Simulation summary

ferroelectric orthorhombic hafnium oxide, indium substituting for hafnium (In_{Hf}), charge +1, spin 1, about C1 symmetry, nucleus: Hf with 7 O at 2.04 to 2.21 Å, 2.18 Å from the atom with the most spin
functional: DD-PBE0 on HSE06 geometries
remark: a lower, rearranged state exists; the electron may be partly the host's own; the isotropic part lacks core polarization
isotropic hyperfine coupling constant of ¹⁷⁷Hf: -9.52 MHz
¹⁷⁷Hf dipolar HFC A_dip (A∥ = A_iso + 2A_dip): -0.33 MHz